First-principles data

Within MACE-MPA-0 (machine-learned potential), ordered Ga₁.₅In₀.₅NAs (space group Pm) is found to have a bulk modulus of 67 GPa.

Within vdW-DF2, CdTe (space group P63/mmc) (at 4 GPa) is found to have a reflectance at 589 nm of 33.57 %, a refractive index at 589 nm of 3.555, an extinction coefficient at 589 nm of 0.811, a refractive index at 193 nm of 1.208 and an extinction coefficient at 193 nm of 1.916. As measured, CdTe (F-43m) at ambient pressure has a refractive index of 2.75 (below the absorption edge).

CsTlRuBr6 (space group P4/nmm) was studied in PET-OMat-S (machine-learned potential), where its formation energy equals -0.93 eV/atom.

Within rVV10, SnBrI (space group Pnma) is found to have a density of 5.196 g/cm³, a mean distance to the nearest neighbour of 2.959 Å, a lattice constant a of 8.867 Å, a lattice constant b of 4.423 Å, a lattice constant c of 10.61 Å and a mean distance from the Br site to its 3 nearest neighbours of 3.063 Å.

Within SevenNet-l3i5 (machine-learned potential), Ga₂Al₃NP₄ (space group R3m) is found to have a lowest optical phonon at the zone centre (negative if imaginary) of 54.63 cm⁻¹.

Within SevenNet-0 (machine-learned potential), Cs₂Zn₂BiP (space group P6̄m2) is found to have a volume of 34.7 Å³/atom.

TiVCr (space group Imma) (in the unit cell of TiTaCr) was studied in OFR2, where its density of states within about 0.2 eV of the Fermi level equals 1.222 states/eV per atom.

ordered Au₂SiTe₀.₅Se₂.₅ (space group Cm) was studied in r2SCAN, where its formation energy equals -0.12 eV/atom.

ordered Hg₀.₂Cd₀.₈S (space group I4̄) was studied in DSH, where its computed smallest direct gap equals 1.942 eV.

Ba2MnO3 (space group P-3m1) (at 16 GPa) was studied in HLE17, where its computed band gap equals 1.81 eV.

Within LDA, C₁₀H₆Te₂ (space group P1̄) ((001) biaxial strain, ε = -1.2%) is found to have a computed smallest direct gap of 2.136 eV.

Within PBEsol, Fe3CuN (space group Pm-3m) is found to have a computed band gap of 0.00 eV.

Within r2SCAN, Ir₅NiCu₄ (space group P3m1) is found to have a formation energy of 0.11 eV/atom.

Within LDA, MoRuIrO6 (space group P-3m1) (P-3m1 order with 33% unlike pairs) (remark: not the ground state) is found to have a density of states within about 0.4 eV of the Fermi level of 0.412 states/eV per atom, a spin polarisation near the Fermi level of -19.41 % and a largest spin moment on one atom of 1.444 μB.

Ag₃HfF₇ (space group Cm) was studied in DD-r2SCANH, where its computed band gap equals 5.08 eV.

Within PBEsol+DMFT, Ti₅WRu₄ (space group P4/mmm) is found to have a largest lasting moment of a d shell in the paramagnet of 0.057 μB, a largest instantaneous moment of a d shell of 1.577 μB and a mass enhancement of the quasiparticles of 1.088.

Within LDA, MoO3 (space group P63) is found to have an electron effective mass of 1.16 m_e.

Within r2SCAN, Ni₂AuIn₂ (space group P3m1) (under 16 GPa pressure) is found to have a lattice constant a of 4.153 Å, a lattice constant c of 5.102 Å, a density of 11.85 g/cm³, a mean distance to the nearest neighbour of 2.504 Å, a shortest distance from In to its first shell of neighbours of 2.445 Å and a longest distance from In to its first shell of neighbours of 2.765 Å.

Within HSE06, PdAgSn (space group P4/nmm) (remark: doubtful: it includes the strain energy of another functional's geometry) is found to have a formation energy of -0.30 eV/atom.

Cd2Hg2STe3 (space group P3m1) was studied in SevenNet-0 (machine-learned potential), where its formation energy equals -0.32 eV/atom.

Within GFN1-xTB (tight binding), ordered GaP₀.₅As₀.₃₇₅Sb₀.₁₂₅ (space group P3m1) is found to have a shear modulus (Hill average) of 26.63 GPa, a Young's modulus (Hill average) of 69.99 GPa, an elastic constant C11 of 97.46 GPa, an elastic constant C12 of 56.36 GPa, an elastic constant C13 of 31.23 GPa and an elastic constant C33 of 132.7 GPa.

Within r2SCAN, La₄NiPt₃Sn₂ (space group Cm) ((010) biaxial strain, ε = +1%) is found to have a volume of 24.9 Å³/atom.

Within TPSS, BaAlO₃ (space group Pm3̄m) is found to have a volume of 12.0 Å³/atom.

ordered Hf₁.₅Zr₁.₅Ru₂Ir (space group P4/mmm) was studied in rev-vdW-DF2, where its density of states within about 0.4 eV of the Fermi level equals 0.607 states/eV per atom.